r2SCAN+rVV10 run on otherwise hydrogen-terminated Si(110) surface, reaction SnCl4(g) → SnCl3* + Cl* (dissociative adsorption) at two top atoms that surface each other across a trough (bare Si and bare Si), slab model with a 1.25 nm² lateral cell finished: ΔE_ZPE of the product state, referenced to the separated reactants = 0.04 eV
r2SCAN+rVV10 run on HfO2(-111) (monoclinic, fluorinated surface, 18.3 F/nm²), ligand transfer F* + HCOOH → HCOO* + HF, which hands HCOO to a top Hf atom (originally bonded to 5 F and 3 O), periodic surface cell, 1.31 nm² in area (remark: the product has a lower form; the starting site has a lower form; the surface is metastable, as it has a lower form) finished: ZPE correction to the reaction energy (separated reactants → separated products) = -0.05 eV
r2SCAN+rVV10 run on bare Ge(100)-p(2×2) buckled-dimer surface, etch step Cl2(g) → 2 Cl (each on 1 Ge) (Cl2 breaking its Cl-Cl bond), periodic surface cell, 1.28 nm² in area finished: zero-point contribution to the reaction energy, referenced to the separated reactants and taken to the product = 0.03 eV
r2SCAN+rVV10 run on W(110) with 0.9 F per nm² on its terrace, etch step *WOF + *F → WOF2(g) (the W is an adatom, and takes F from the terrace), 1.13 nm² cell (remark: a structure isn't fully relaxed; its electronic state is in doubt; the open-shell product is less sure) finished: ZPE(separated products) − ZPE(reactants) = -0.03 eV
r2SCAN+rVV10 run on H-terminated Si0.5Ge0.5(001)-(2×1) at the in-plane lattice parameter of Si (−2.0% strain), reaction H* + H* → H2(g) (recombinative desorption) at neighbouring atoms of two dimers in one row (Ge-H and Ge-H), slab model with a 2.36 nm² lateral cell (remark: one random arrangement of the alloy) finished: ΔE_ZPE of the reaction, with the products at infinite separation = -0.14 eV
r2SCAN+rVV10 run on Ru(0001) clean surface, reaction CoCp(CO)2 → Co(C5H5)(CO)* + CO* (dissociative adsorption), slab model with a 1.01 nm² lateral cell finished: ΔE_ZPE of the product state, referenced to the separated reactants = -0.05 eV
r2SCAN+rVV10 run on amorphous HfAl2O5, reaction Al-O + HF → Al-F + H-O of one molecule with one Al-O bond, at one 1.8 Å bond picked for a low transition state, with the attacked Al bonded to 4 O, and the leaving O to 3 Al at angles of 120° and 131° to the bond (remark: a learned potential made the glass; other bonds change too; the molecule falls apart with no barrier; includes a lasting rearrangement of the glass) finished: ZPVE contribution to the reaction energy ΔEr (w.r.t. the gas-phase reactant and guest-free glass) = 0.11 eV
r2SCAN+rVV10 run on hydroxylated tetragonal SrTiO3(001), SrO-ended, with 3.3 OH that bridge two Sr and 3.3 lattice OH per nm², etch step *Sr + *OH + HCl(g) → *Sr-Cl + H2O(g) (HCl turning OH into H2O, with its Cl going to Sr), periodic surface cell, 1.21 nm² in area (remark: the surface is metastable, as it has a lower form) finished: ZPE correction to the reaction energy (separated reactants → separated products) = 0.06 eV
r2SCAN+rVV10 run on β-Si3N4(0001) with 6.0 NH2 and 6.0 NH per nm², etch step (*N)2(*NH)SiF + PF5(g) → (*N)2SiF2···*NH(PF4) (PF5 adding across the Si-N back bond (to *NH)), 1.50 nm² cell (remark: other bonds change too) finished: vibrational zero-point correction to the product energy with respect to the infinitely separated reactants = 0.00 eV
r2SCAN+rVV10 run on AlN(10-10) passivated with OH on Al and H on N, one on each top-layer atom, reaction O-H* + HfCl4 → O-HfCl3* + HCl (first ligand exchange), slab model with a 0.93 nm² lateral cell (remark: other bonds change too) finished: ZPE correction to the reaction energy, separated reactants → separated products = -0.12 eV
r2SCAN+rVV10 run on hydrogen-terminated GaN(0001) surface, reaction H(g) + H* → H2(g) (abstraction by a radical) at a surface Ga atom, 0.75 ML H coverage, 1.05 nm² surface cell finished: ZPE correction to the reaction energy, separated reactants → separated products = 0.07 eV
r2SCAN+rVV10 run on clean Si(001)-2×1, reaction Si2H6(g) → Si2H5* + H* (dissociative adsorption; Si2H5 goes to the Si atom and H to the As atom) at the two atoms of one dimer (bare Si and bare As), 2.36 nm² cell (remark: its electronic state is in doubt) finished: ΔE_ZPE of the product state, referenced to the separated reactants = 0.03 eV